First-principles data

ωB97M-V/SMD//B3LYP-D4 run on the first transition state in the aqueous cleavage of the Ge-O bond of Ge(OH)3-OSiH3 (a cluster model of SiGe's oxide) by F⁻, 6 further explicit waters, etchant at 1 mol/L, associative path; at this point: Ge-F forms finished: Wiberg index of the scissile Ge–O bond to the leaving group = 0.64, charge of the central Ge in Knizia's intrinsic atomic orbital scheme = 1.74 e, intrinsic atomic orbital (IAO) charge of the departing oxygen = -0.98 e, Wiberg bond order (WBO) of the forming germanium–fluorine bond = 0.15
ωB97M-V/SMD//B3LYP-D4 run on the first intermediate in the aqueous cleavage of the Ge-O bond of Ge(OH)-OGeOH (a cluster model of GeO) by water, 3 further explicit waters, in pure water, associative path; at this point: adduct finished: Wiberg index of the scissile Ge–O bond to the leaving group = 0.72, charge of the central Ge in Knizia's intrinsic atomic orbital scheme = 0.84 e, intrinsic atomic orbital (IAO) charge of the departing oxygen = -0.90 e